the gas-phase reaction Zr(NiPr2)(OMe)3 → Zr(NHiPr)(OMe)3 + propene was studied in ωB97M-V//PBE0-D3(BJ) (remark: not checked against measurements), where its ΔG_rxn at 298 K and 1 bar equals 12 kJ mol⁻¹ and its ΔG_rxn at 500 K and 1 bar equals -28 kJ mol⁻¹.

the gas-phase reaction TaF5(PH3) → TaF5 + PH3 was studied in ωB97M-V//PBE0-D3(BJ) (remark: not checked against measurements), where its ΔG_rxn at 298 K and 1 bar equals 15 kJ mol⁻¹, its ΔG_rxn at 500 K and 1 bar equals -13 kJ mol⁻¹ and its ΔG_rxn at 700 K and 1 bar equals -40 kJ mol⁻¹.